Calculated properties

H₂ZnO₂ [P3̄m1] by MACE-MPA-0+D3(BJ) (machine-learned potential) -> Voigt–Reuss–Hill shear modulus 37.34 GPa, Hill-averaged Young's modulus 96.27 GPa, elastic modulus C11 140.7 GPa, elastic modulus C12 71.48 GPa, elastic modulus C13 33.23 GPa, elastic modulus C33 133.5 GPa